DFT results

Formula, Symmetry, System, Method, N(E) within ~0.4 eV of E_F [states/eV per atom]
MgPd4In3, #139, "substitutional zinc on the magnesium site, 1 in every 4 substituted", PBEsol, 0.350